Calculated properties

Crystal & Case & Theory & Remark & HOMO offset relative to the polar orthorhombic Pca2_1 phase, with levels aligned at the anions [eV] & Conduction band minimum relative to that of the polar Pca21 phase (aligned at the anions) [eV] \\
\hline
monoclinic P21/c ZrO$_2$ with 12.5% cation-site Nd doping and 3.12% of O sites vacant for charge compensation & stress-free, one quasi-random Zr28Nd4O62 cell & HSE06 on r²SCAN+rVV10 geometries & not checked against measurements; the polar phase is strongly distorted; 4f levels left out & -0.11 & -0.21 \\